Q: What does HSE06 give for wurtzite AlN with Si on 8.33% of the cation sites and C on 8.33% of the anion sites (stress-free, one quasi-random Al44Si4C4N44 cell, single domain) (remark: not checked against measurements)?
A: The elastic constant C11 is 410 GPa, the elastic constant C12 is 140 GPa, the elastic constant C13 is 108 GPa, the elastic constant C33 is 379 GPa and the elastic constant C44 is 124 GPa.

Q: What does TASK on r2SCAN+rVV10 geometries give for a ferroelectric o-phase (Pca21) Hf0.5Zr0.5O2 (001) layer between two grounded W (110) contacts (8 cation planes thick, ordered alloy, bcc W strained to fit the film, abrupt single-domain model, polarization counted from cubic fluorite, with Nb in place of all the outermost cations and 1/2 O added for each outermost cation at its top interface) (remark: not checked against measurements)?
A: The difference between the polarities in the two interfaces' mean electron barrier (polarized up minus down) is -0.31 eV.

Task: estimate the scalar-relativistic Hartree-Fock result for a single gas-phase pair of neutral Cl and W atoms (lowest electronic state found, relative to the separate atoms) (remark: not checked against measurements).
Answer: interaction energy (0.3 Å apart) 7343.4 eV, interaction energy (0.35 Å apart) 4908.7 eV, interaction energy (0.4 Å apart) 3397.5 eV, interaction energy (0.45 Å apart) 2392.3 eV, interaction energy (0.5 Å apart) 1714.8 eV and interaction energy (0.6 Å apart) 943.0 eV

Q: What does HSE06 give for C on O's site in a stack of amorphous SiO2 between Mo(110) electrodes with 1.8 more O per nm² (9.0 Å from the electrode's outer plane at interface 1, in the amorphous SiO2, at a site bonded to 2 Si, 8.9×10¹³ per cm²) (remark: one site in one model)?
A: The charge state at the electrode's Fermi level is 0.00 e, the number of Bader electrons that the electrode gains from the defect is -0.03, the length of the C atom's shortest bond, to Si is 1.79 Å and the Bader charge of the C atom is -1.51 e.